{"formula": "F6SnSr", "sg": "R-3", "xc": "DFT (r2SCAN)", "remark": "or more", "smallest vertical gap to the next band up among states near the conduction band edge [eV]": 5.00, "splitting between the lowest and next conduction bands at the conduction band minimum [eV]": 5.00, "largest principal effective mass of holes [mₑ]": 50}